Simulation summary

r2SCAN gives Cu6InO8Cl (space group Fm-3m) a d ln M/d ln V of 0.25 and a modulus of hydrostatic compression of 164 GPa.
r2SCAN predicts that VCoRhPt (space group Pmmm, #47) has a d ln M/d ln V of 2.07 and a modulus of hydrostatic compression of 207 GPa.
r2SCAN predicts that Sc₂ZrNi₉ (space group R3̄m, #166) has a d ln M/d ln V of 3.19 and a modulus of hydrostatic compression of 177 GPa.
r2SCAN predicts that EuZn2Si2 (space group I4/mmm) has a d ln M/d ln V of -0.02 and a modulus of hydrostatic compression of 75.9 GPa.
r2SCAN predicts that Eu2O2Br (space group C2/m) has a d ln M/d ln V of 0.02 and a modulus of hydrostatic compression of 55.1 GPa.
r2SCAN gives VMnCoAl (space group P4mm, #99) a d ln M/d ln V of 12.9 and a modulus of hydrostatic compression of 163 GPa.
r2SCAN predicts that Eu₅Zr₃S₁₂ (space group P6̄2m, #189) has a d ln M/d ln V of 0.03 and a modulus of hydrostatic compression of 65.7 GPa.
r2SCAN predicts that CePd₂In (space group P6₃/mmc, #194) has a d ln M/d ln V of 1.16 and a modulus of hydrostatic compression of 87.6 GPa.
r2SCAN gives Ba₂MnZn₂As₂O₂ (space group I4/mmm, #139) a d ln M/d ln V of 0.15 and a modulus of hydrostatic compression of 63.2 GPa.
r2SCAN+rVV10 predicts that NbV₂MoTe₈ (space group Pmm2, #25) has a d ln M/d ln V of 1.90 and a modulus of hydrostatic compression of 26.9 GPa.
r2SCAN predicts that Sc2CoGa2 (space group C2/m) has a d ln M/d ln V of 6.20 and a modulus of hydrostatic compression of 91.7 GPa.
r2SCAN gives TiNi14Ga (space group P4/mmm) a d ln M/d ln V of 1.25 and a modulus of hydrostatic compression of 209 GPa.